Calculated properties

Calculations on an Ag interstitial defect in α-Al₂O₃ [R3̄c] (net spin 1 μB at charge 0 and 0 μB at charge -1, in a metastable form at charge 0) with HSE06 (remark: one charge is never the lowest (negative U)) yield a transition level above valence band (0/-1) of 6.24 eV and a transition level below conduction band (0/-1) of 1.87 eV. Calculations on C on N's site next to C on N's site in BN [F-43m] (in its lowest form at each charge) with HSE06 (remark: not checked against measurements) yield a transition level above valence band (0/-1) of 1.69 eV, a pressure coefficient of the transition level's height above the valence band (0/-1) of 3 meV/GPa and a pressure coefficient of the transition level's depth below the conduction band (0/-1) of 1 meV/GPa. With r2SCAN+rVV10 with HSE06 band edges, we obtain for Re on Ge's site in Ge4SeS3 [P-1] (an ordered alloy, on the 2i site with 2 S + 1 Se neighbours at a mean 2.48 Å) (remark: spin-orbit coupling matters here, and is left out; less sure for a partly filled d or f shell) a transition level above valence band (+1/0) of 0.28 eV, a transition level below conduction band (+1/0) of 1.34 eV, a transition level above valence band (0/-1) of 0.60 eV and a transition level below conduction band (0/-1) of 1.02 eV. With r2SCAN+rVV10 with HSE06 band edges, we obtain for a Ta-on-Bi substitution in rhombohedral Bi₂Te₃ [R3̄m] (remark: spin-orbit coupling matters here, and is left out; less sure for a partly filled d or f shell; a charge may not be stable; this method missed its lab check) a transition level above valence band (+2/+1) of 0.59 eV, a transition level below conduction band (+2/+1) of 0.25 eV, a transition level above valence band (+1/0) of 0.76 eV and a transition level below conduction band (+1/0) of 0.09 eV. With DD-RSH-CAM + a hydrogenic model with r2SCAN's band mass, we obtain for a Bi-on-Te substitution in tellurantimony (Sb₂Te₃) (on the 6c site with 3 Sb neighbours at a mean 3.00 Å) (remark: an unsure finite-size correction; spin-orbit coupling matters here, and is left out; this method missed its lab check) a transition level above valence band (0/-1) of 0.00 eV and a transition level below conduction band (0/-1) of 0.28 eV. Calculations on a Mo interstitial defect in monoclinic HfO₂ [P2₁/c] with r2SCAN with HSE06 band edges (remark: a lower state may be missing; less sure for a partly filled d or f shell; the host's gap may be too narrow) yield a transition level above valence band (-1/-2) of 5.23 eV and a transition level below conduction band (-1/-2) of 0.45 eV. Calculations on a Co-on-As substitution in alpha-As₂Se₃ (on the 4e site with 3 Se neighbours at a mean 2.42 Å) with DD-RSH-CAM (remark: less sure for a partly filled d or f shell; this method missed its lab check) yield a transition level above valence band (+2/0) of 0.40 eV, a transition level below conduction band (+2/0) of 1.76 eV, a transition level above valence band (0/-1) of 0.43 eV and a transition level below conduction band (0/-1) of 1.72 eV. With r2SCAN, we obtain for a pair made of an O vacancy and a La-on-Zr substitution in monoclinic ZrO₂ (in its lowest form at each charge) (remark: not checked against measurements) a transition level above valence band (+1/0) of 3.16 eV, a pressure coefficient of the transition level's height above the valence band (+1/0) of 1 meV/GPa and a pressure coefficient of the transition level's depth below the conduction band (+1/0) of 0 meV/GPa. With HSE06, we obtain for Ta on Si's site in HfSiO4 [I41/amd] (remark: spin-orbit coupling matters here, and is left out; less sure for a partly filled d or f shell; a charge may not be stable; an unsure finite-size correction; the carriers may be the host's own; the host's gap may be too narrow; this method missed its lab check) a transition level above valence band (-4/-5) of 6.98 eV and a transition level below conduction band (-4/-5) of 0.27 eV. Calculations on an As-on-O substitution in wurtzite ZnO (net spin 0 μB at charge +5 and 1 μB at charge +4, in a metastable form at charge +5) with HSE06 (remark: it has rearranged away from the named sites; one charge is never the lowest (negative U); the same atoms are lower as another defect; an unsure charge correction) yield a transition level above valence band (+5/+4) of 1.12 eV and a transition level below conduction band (+5/+4) of 1.43 eV. With DD-RSH-CAM, we obtain for Cl on P's site in InAl3P4 [P-43m] (an ordered alloy) a transition level above valence band (+2/0) of 1.74 eV and a transition level below conduction band (+2/0) of 0.81 eV. Calculations on a Ti interstitial defect in ordered AlSb₀.₅As₀.₅ [P4̄m2] (an ordered alloy) with HSE06 (remark: a lower state may be missing; spin-orbit coupling matters here, and is left out; less sure for a partly filled d or f shell; this method missed its lab check) yield a transition level above valence band (+2/+1) of 0.51 eV and a transition level below conduction band (+2/+1) of 0.83 eV. With HSE06, we obtain for a pair made of a Ti-on-Si substitution and Si on the N site in β-Si₃N₄ (in its lowest form at each charge) (remark: the spin is unsure; its two charges lie on unlike sites or axes; not checked against measurements) a transition level above valence band (+2/+1) of 1.80 eV, a pressure coefficient of the transition level's height above the valence band (+2/+1) of 92 meV/GPa and a pressure coefficient of the transition level's depth below the conduction band (+2/+1) of -79 meV/GPa. With DD-PBE0 on r2SCAN geometries, we obtain for interstitial Ge in amorphous ZrO₂ (mean over cells' lowest sites) (remark: not checked against measurements; a learned potential made the glass) a transition level above valence band (+4/+2) of 3.26 eV. With r2SCAN with HSE06 band edges, we obtain for a Cd-on-La substitution in hexagonal La₂O₃ [P3̄m1] (remark: r2SCAN misplaces the host's 4f levels; the host's gap may be too narrow; this method missed its lab check) a transition level above valence band (-1/-3) of 4.29 eV and a transition level below conduction band (-1/-3) of 1.00 eV. Calculations on a pair made of a H interstitial defect and a Sn-on-Ga substitution in hexagonal GaN (net spin 0 μB at charge +2 and 1 μB at charge +1, in a metastable form at charge +2) with HISS (remark: one charge is never the lowest (negative U); the pair isn't bound at some charges; this method missed its lab check) yield a transition level above valence band (+2/+1) of 2.83 eV and a transition level below conduction band (+2/+1) of 1.23 eV. Calculations on interstitial B in Mg3CdTe4 [P-43m] (an ordered alloy) with HSE06 (remark: a lower state may be missing; spin-orbit coupling matters here, and is left out; the host's gap may be too narrow; this method missed its lab check) yield a transition level above valence band (+3/+1) of 0.91 eV, a transition level below conduction band (+3/+1) of 1.84 eV, a transition level above valence band (+1/0) of 1.75 eV, a transition level below conduction band (+1/0) of 1.00 eV, a transition level above valence band (0/-1) of 2.17 eV and a transition level below conduction band (0/-1) of 0.58 eV. With HISS, we obtain for a pair made of a substitutional N dopant and a substitutional B dopant in alpha-Ge (net spin 0 μB at charge 0 and 1 μB at charge -1) (remark: the pair isn't bound at some charges; this method missed its lab check) a transition level above valence band (0/-1) of 0.78 eV and a transition level below conduction band (0/-1) of 0.29 eV. With r2SCAN, we obtain for an Al vacancy in zinc-blende AlAs [F4̄3m] (net spin 2 μB at charge +1 and 3 μB at charge 0, in a metastable form at charge +1) (remark: the same atoms are lower as another defect; may be a broken-symmetry spin state; the spin is unsure; one charge would lose its carrier to a band; this method missed its lab check) a transition level above valence band (+1/0) of -0.13 eV and a transition level below conduction band (+1/0) of 1.94 eV. Calculations on Zn on Ga's site next to a vacancy of Ga in InGaZnO4 [P2/m] (with its cations ordered, net spin 0 μB at charge -2 and 1 μB at charge -3, in a metastable form at charge -2) with HSE06 (remark: one charge is never the lowest (negative U); may be a broken-symmetry spin state; the pair isn't bound at some charges) yield a transition level above valence band (-2/-3) of 1.51 eV and a transition level below conduction band (-2/-3) of 1.51 eV. With DD-RSH-CAM, we obtain for an Ag-on-Al substitution in Al₃YN₄ [Cm] (an ordered alloy, on the 2a site with 4 N neighbours at a mean 1.96 Å) (remark: less sure for a partly filled d or f shell; the carriers may be the host's own; a charge may not be stable) a transition level above valence band (+4/+3) of 0.92 eV and a transition level below conduction band (+4/+3) of 3.34 eV. With HSE06, we obtain for a Cd-on-Al substitution in YAG (Al₅Y₃O₁₂) [Ia3̄d] (on the 16a site with 6 O neighbours at a mean 1.92 Å) (remark: a lower state may be missing; the host's gap may be too narrow; not checked against measurements) a transition level above valence band (+1/0) of 0.82 eV, a transition level below conduction band (+1/0) of 5.47 eV, a transition level above valence band (0/-1) of 1.12 eV and a transition level below conduction band (0/-1) of 5.17 eV. With HSE06, we obtain for a Pt-on-B substitution in Al₇BN₈ [Cm] (an ordered alloy) (remark: spin-orbit coupling matters here, and is left out; less sure for a partly filled d or f shell; the host's gap may be too narrow) a transition level above valence band (-1/-2) of 3.09 eV, a transition level below conduction band (-1/-2) of 1.95 eV, a transition level above valence band (-2/-3) of 3.92 eV and a transition level below conduction band (-2/-3) of 1.13 eV. With rev-vdW-DF2, we obtain for Si on S's site in free-standing monolayer 1T-ZrS2 (remark: a shallow level, mostly set by the cell's size; depends on the cell's size; such values missed their lab check) a transition level above valence band (+2/+1) of 0.65 eV, a transition level below conduction band (+2/+1) of 0.49 eV and a transition level relative to the vacuum level (+2/+1) of -5.95 eV. Calculations on an Er-on-Al substitution in Al₂MgO₄ spinel [Fd3̄m] with DD-RSH-CAM (remark: a charge may not be stable; the host's gap may be too wide; the carriers may be the host's own; 4f levels left out) yield a transition level above valence band (0/-1) of 9.05 eV and a transition level below conduction band (0/-1) of 0.18 eV. Calculations on interstitial Ru in amorphous TeO₂ (mean over cells' lowest sites) with DD-PBE0 on r2SCAN geometries (remark: not checked against measurements; a learned potential made the glass) yield a transition level above valence band (+4/+3) of 1.65 eV, a transition level above valence band (+3/+1) of 2.04 eV, a transition level above valence band (+1/0) of 2.68 eV and a transition level above valence band (0/-1) of 2.85 eV. Calculations on a Bi-on-Ga substitution in zinc-blende GaAs (net spin 0 μB at charge +2 and 1 μB at charge +1) with HISS (remark: this method missed its lab check) yield a transition level above valence band (+2/+1) of 0.50 eV and a transition level below conduction band (+2/+1) of 1.22 eV. With DD-RSH-CAM, we obtain for a Ru interstitial defect in ordered AlSb₀.₇₅As₀.₂₅ [P4̄3m] (an ordered alloy) (remark: a lower state may be missing; spin-orbit coupling matters here, and is left out; less sure for a partly filled d or f shell; a charge may not be stable; this method missed its lab check) a transition level above valence band (+2/+1) of 0.19 eV and a transition level below conduction band (+2/+1) of 1.28 eV. Calculations on K adsorbed on free-standing single-layer GaSe with r2SCAN+rVV10 (remark: depends on the cell's size; such values missed their lab check) yield a transition level above valence band (0/-1) of 2.27 eV, a transition level below conduction band (0/-1) of 0.32 eV and a transition level relative to the vacuum level (0/-1) of -3.81 eV. Calculations on a Pb-on-Cd substitution in wurtzite CdSe with DD-RSH-CAM (remark: spin-orbit coupling matters here, and is left out) yield a transition level above valence band (+2/+1) of 0.58 eV, a transition level below conduction band (+2/+1) of 1.52 eV, a transition level above valence band (+1/0) of 0.99 eV and a transition level below conduction band (+1/0) of 1.11 eV. With DD-RSH-CAM, we obtain for a Mo-on-In substitution in ordered In₀.₂₅Al₀.₇₅As [P4̄3m] (an ordered alloy) (remark: less sure for a partly filled d or f shell) a transition level above valence band (+1/0) of 1.04 eV and a transition level below conduction band (+1/0) of 1.22 eV. Calculations on a Co-on-Al substitution in rhombohedral AlLaO₃ (net spin 0 μB at charge 0 and 1 μB at charge -1, in a metastable form at charge -1) with DD-r2SCAN (remark: a lower electronic state was found) yield a transition level above valence band (0/-1) of 3.44 eV and a transition level below conduction band (0/-1) of 2.80 eV.